rock-salt NaF, +3% biaxial strain in the (111) plane by PBEsol+D3 => calculated Eg^dir 5.982 eV; vs measured: unstrained NaF (NaCl structure, Fm-3m): band gap = 11.6 eV